First-principles data

## native oxide of molybdenum, modeled as amorphous MoO3 with 4.1 OH per nm², reaction Ru(EtCp)2 → C14H17Ru* + H* (by C-H scission, and then H2O leaves to the gas; Ru(EtCp)2 = bis(ethylcyclopentadienyl)ruthenium) at a full inhibitor layer of butanethiol (bound by BuSH + OH* → C4H9S* + H2O; 4.1 per nm²), less one molecule per cell,, 1.46 nm² supercell
r2SCAN+rVV10 results
remark: one patch of a glass that a learned potential made
H–O distance of the forming or breaking bond in the activated complex: 1.33 Å
C–O distance of the forming or breaking bond in the activated complex: 1.31 Å
C–H distance of the forming or breaking bond in the activated complex: 2.30 Å

## amorphous SiO2 with 4.1 OH/nm², dicarbonyl(methylcyclopentadienyl)(nitrosyl)molybdenum adsorbed on a full inhibitor layer of bis(dimethylamino)dimethylsilane (bound by SiMe2(NMe2)2 + H* → SiC4H12N* + C2H7N; 2.1 per nm²), less one molecule per cell,, lateral cell area 1.45 nm², under 10 Pa of gas
transition-state theory on rev-vdW-DF2//r2SCAN+rVV10 results
remark: not checked against measurements; one patch of a glass that a learned potential made; the reference layer relaxed to a lower form; the slab has a lower form; with estimated vibrations
log10 θ_mol,eq (fractional, non-reactive) at 250 °C: -8.5

## aminated m-HfO2(001) with 3.8 bridging NH2/nm² and 3.8 bridging OH/nm², reaction N-H* + HfCl4 → N-HfCl3* + HCl, 1.06 nm² supercell
ωB97M-V//r2SCAN+rVV10 results
remark: r2SCAN+rVV10 missed its lab check on barriers; the slab has a lower form
activation barrier relative to the adsorbed state: 1.54 eV
transition-state energy referenced to the reactants at infinite separation: -1.06 eV

## clean (110) surface of tungsten, reaction [C3H5O]* + Hf(NMe2)4 → NMe2* + [C3H5O]Hf(NMe2)3* (Hf(NMe2)4 = tetrakis(dimethylamido)hafnium) at a full inhibitor layer of acetone (bound by acetone → C3H5O* + ½ H2; 4.7 per nm²), less one molecule per cell,, 1.48 nm² supercell
r2SCAN+rVV10 results
remark: not checked against measurements
adsorbed-product state energy with respect to the isolated reactants: -0.16 eV

## disordered RuO2 on Ru(0001) with an OH density of 3.8 nm⁻² (ruthenium native-oxide model), reaction Ti(NMe2)4 → Ti(NMe2)3* + NMe2* (Ti(NMe2)4 = tetrakis(dimethylamido)titanium), 1.57 nm² supercell
r2SCAN+rVV10 results
remark: this method missed its lab check on barriers; one patch of a glass that a learned potential made; other bonds change too
transition-state energy referenced to the reactants at infinite separation: -2.12 eV

## Mo(110) surface covered by half a monolayer of oxygen on triply coordinated sites in a (2×1) pattern, reaction Ru(tmm)(CO)3 → C7H5O3Ru* + H* (by C-H scission, on the surface's metal atoms; Ru(tmm)(CO)3 = tricarbonyl(trimethylenemethane)ruthenium), lateral cell area 1.12 nm², under 10 Pa of gas
transition-state theory on rev-vdW-DF2//r2SCAN+rVV10 results
remark: this method missed its lab check on sticking probabilities; a lower, reacted state exists; the saddle may be that of another motion
Arrhenius activation energy for reaction from the adsorbed state (250 °C): 0.93 eV
common logarithm of the forward reaction rate coefficient (per second, from the adsorbed state) at 250 °C: 5.3
common logarithm of the rate coefficient for the reverse process (per second) at 250 °C: 3.3
log10 of the reaction probability per surface collision at 250 °C: -7.5

## clean (111) surface of copper, reaction RuCpEt(CO)2 → Ru(C5H5)Et(CO)* + CO* (RuCpEt(CO)2 = dicarbonyl(cyclopentadienyl)(ethyl)ruthenium) at a full inhibitor layer of aniline (bound by aniline → C6H6N* + ½ H2; 5.4 per nm²), lateral cell area 1.48 nm², under 10 Pa of gas
transition-state theory on optB88-vdW//r2SCAN+rVV10 results
remark: not checked against measurements; a structure isn't fully relaxed; a surface atom is drawn up, over an unknown barrier; from a constrained structure, not a true saddle; its electronic state is in doubt; with estimated vibrations
Arrhenius activation energy for reaction from the adsorbed state (250 °C): 2.67 eV
common logarithm of the forward reaction rate coefficient (per second, from the adsorbed state) at 250 °C: -13.5
log10 of the reaction probability per surface collision at 250 °C: -26.4

## amorphous Si3N4 with 4.3 NH2 and 4.3 NH per nm², carrying the product of CoCp(CO)2 → Co(C5H5)(CO)* + CO, H2 adsorbed, 1.16 nm² supercell
r2SCAN+rVV10 results
remark: one patch of a glass that a learned potential made; the precursor's own reaction is doubtful; the slab has a lower form
change in the surface-normal dipole moment per cell on adsorption, positive if its positive end is on the vacuum side: 0.01 e Å
zero-point energy correction to the adsorption energy: 0.07 eV
adsorption entropy ΔS_ads at 250 °C and 1 bar, harmonic approximation: -85 J/(mol K)

## bare Ru(0001) versus amorphous Al2O3 with 7.2 F per nm², initial uptake of bis(ethylcyclopentadienyl)ruthenium with no inhibitor, precursor at 10 Pa
transition-state theory on rev-vdW-DF2//r2SCAN+rVV10 (no better than guessing on published processes) results
remark: this method missed its lab check on sticking probabilities; first steps on ideal surfaces, not a film's selectivity; one patch of a glass that a learned potential made; the limits are for a further step that takes 1 s or no time; the slab has a lower form; this approach missed its lab check on selectivity; uptake on Ru(0001) may be too high; uptake on fluorinated Al2O3 may be too low
lower bound of the common logarithm of the ratio of the uptake rate on Ru(0001) to that on fluorinated Al2O3 at 150 °C: 35.0
lower bound of the common logarithm of the ratio of the uptake rate on Ru(0001) to that on fluorinated Al2O3 at 250 °C: 29.3
lower bound of the common logarithm of the ratio of the uptake rate on Ru(0001) to that on fluorinated Al2O3 at 350 °C: 25.3
upper limit of the uptake-rate contrast in decades, Ru(0001) over fluorinated Al2O3, at 150 °C: 43.6
upper limit of the uptake-rate contrast in decades, Ru(0001) over fluorinated Al2O3, at 250 °C: 38.7
upper limit of the uptake-rate contrast in decades, Ru(0001) over fluorinated Al2O3, at 350 °C: 35.3

## clean TiN(100) surface, reaction [C2H5S]* + MoCl5 → Cl* + [C2H5S]MoCl4* at a full inhibitor layer of ethanethiol (bound by EtSH → C2H5S* + ½ H2; 5.0 per nm²), 1.78 nm² supercell
r2SCAN+rVV10 results
remark: not checked against measurements; in the adsorbed product the ligand only bridges to the surface; other bonds change too
adsorbed-product state energy with respect to the isolated reactants: -2.69 eV

## clean (111) surface of platinum, reaction MoCl5 → MoCl4* + Cl* at a full inhibitor layer of butylphosphonic acid (bound by BuPO3H2 → PC4H10O3* + ½ H2; 4.8 per nm²), less one molecule per cell,, lateral cell area 1.67 nm², under 10 Pa of gas
transition-state theory on r2SCAN+rVV10 results
remark: not checked against measurements; the reference layer relaxed to a lower form; with estimated vibrations
Arrhenius activation energy for reaction from the adsorbed state (400 °C): 0.73 eV
log10 of the first-order pre-exponential factor for reaction of the adsorbed species in s⁻¹ at 400 °C: 13.2
common logarithm of the forward reaction rate coefficient (per second, from the adsorbed state) at 400 °C: 7.7
common logarithm of the rate coefficient for the reverse process (per second) at 400 °C: 6.2
log10 of the one-way (forward) rate per site in s⁻¹ at 400 °C, with no reverse reaction: 4.1

## Si(100)-(2×1):NH2,H (one pair per dimer, NH2 confined to one side of the dimer row), reaction [C4H9S]* + Hf(NMe2)4 → NMe2* + [C4H9S]Hf(NMe2)3 (Hf(NMe2)4 = tetrakis(dimethylamido)hafnium) at a full inhibitor layer of butanethiol (bound by BuSH + NH2* → C4H9S* + NH3; 3.4 per nm²), lateral cell area 1.18 nm², under 10 Pa of gas
transition-state theory on ωB97M-V//r2SCAN+rVV10 results
remark: not checked against measurements; with estimated vibrations
log10 of the net rate per site in s⁻¹ at 150 °C, ignoring competing reactions: -22.1
log10 of the net rate per site in s⁻¹ at 250 °C, ignoring competing reactions: -18.9
log10 of the net rate per site in s⁻¹ at 350 °C, ignoring competing reactions: -16.7

## OH-covered wurtzite CoO(0001) (5.7 bridging OH/nm²) as a model for the native oxide on Co, reaction [C4H9O3P]H* + Hf(NMe2)4 → [C4H9O3P]Hf(NMe2)3* + HNMe2 (Hf(NMe2)4 = tetrakis(dimethylamido)hafnium) at a full inhibitor layer of butylphosphonic acid (bound by BuPO3H2 → PC4H10O3* + H*; 2.8 per nm²), lateral cell area 1.40 nm², under 10 Pa of gas
transition-state theory on HSE06-D3(BJ)//r2SCAN+rVV10 results
remark: not checked against measurements; an upper limit; with estimated vibrations
log10 of the reaction probability per surface collision at 250 °C: 0.0

## Ge(100)-(2×1), with one H on each dimer atom versus methylated amorphous SiO2 (a model of SiOCH), with 2.8 Si-CH3 and 1.4 OH per nm², initial uptake of bis(ethylcyclopentadienyl)ruthenium with no inhibitor, precursor gas at 10 Pa
transition-state theory on optB88-vdW//r2SCAN+rVV10 (no better than guessing on published processes) results
remark: r2SCAN+rVV10 missed its lab check on sticking probabilities; first steps on ideal surfaces, not a film's selectivity; one patch of a glass that a learned potential made; the limits are for a further step that takes 1 s or no time; the slab may have a lower form; this approach missed its lab check on selectivity; uptake on SiOCH may be too high
lower bound on log10 of the uptake rate on hydrogen-terminated germanium relative to SiOCH at 150 °C: -3.0
upper limit of log10 selectivity (ratio of uptake rates) for H-terminated Ge over SiOCH at 150 °C: 0.7

## ruthenium (0001) surface with an ordered (2×2) oxygen adlayer in hcp hollows at 1/4 monolayer coverage, reaction Ru(EtCp)2 → C14H17Ru* + H* (by C-H scission, on the surface's metal atoms; Ru(EtCp)2 = bis(ethylcyclopentadienyl)ruthenium) at a full inhibitor layer of butanethiol (bound by BuSH → C4H9S* + ½ H2; 5.7 per nm²), less one molecule per cell,, 1.76 nm² supercell
rev-vdW-DF2//r2SCAN+rVV10 results
remark: not checked against measurements; an unconfirmed saddle; the reference layer relaxed to a lower form
transition-state energy referenced to the reactants at infinite separation: 1.39 eV
activation barrier relative to the adsorbed state: 1.94 eV
transition-state destabilization by the inhibitor (positive if raised), inhibited minus uninhibited surface at their respective best sites: 2.20 eV

## amorphous WO3 with 4.1 OH per nm² (a model of tungsten's native oxide), carrying the product of O-H* + Ru(tmm)(CO)3 → O-Ru(CO)3(tmm·H)*, reaction Ru(CO)3(tmm·H)* + H2 → RuH(CO)3* + tmm·H2, 1.46 nm² supercell
HSE06-D3(BJ)//r2SCAN+rVV10 results
remark: not checked against measurements; a higher saddle may lie on the way; an approximate top, which may be no true saddle; one patch of a glass that a learned potential made
activation barrier relative to the adsorbed state: 1.25 eV
transition-state energy referenced to the reactants at infinite separation: 1.15 eV

## clean CoSi2(111) terminated by a Si-Co-Si trilayer, reaction MoCl5 → MoCl4* + Cl*, 1.10 nm² supercell
r2SCAN+rVV10 results
remark: this method missed its lab check on barriers
transition-state energy referenced to the reactants at infinite separation: -3.26 eV

## amorphous InGaZnO4 with 6.9 OH/nm², reaction MoOCl4 → MoOCl3* + Cl*, lateral cell area 1.16 nm², under 10 Pa of gas
transition-state theory on ωB97M-V//r2SCAN+rVV10 results
remark: r2SCAN+rVV10 missed its lab check on sticking probabilities; a higher saddle may lie on the way; includes a rearrangement of the surface; one patch of a glass that a learned potential made; other bonds change too; the adsorbed molecule has a nearly broken bond; the slab has a lower form
Arrhenius activation energy for reaction from the adsorbed state (250 °C): 0.52 eV
common logarithm of the forward reaction rate coefficient (per second, from the adsorbed state) at 250 °C: 6.8
log10 of the one-way (forward) rate per site in s⁻¹ at 250 °C, with no reverse reaction: 4.2

## amorphous Ta2O5 with an OH density of 4.7 nm⁻² and an adsorbed O-Ru(dmpd)* left by O-H* + Ru(dmpd)2 with loss of Hdmpd, reaction Ru(dmpd)* + H2 → RuH(dmpd)* + H* (with that H on an atom that held the fragment), 1.27 nm² supercell
optB88-vdW//r2SCAN+rVV10 results
remark: not checked against measurements; a lower path may exist; an unconfirmed saddle; one patch of a glass that a learned potential made; the adsorbed and transition states count from slightly different forms of the surface; the precursor's own reaction is doubtful; the slab has a lower form
activation barrier relative to the adsorbed state: 1.15 eV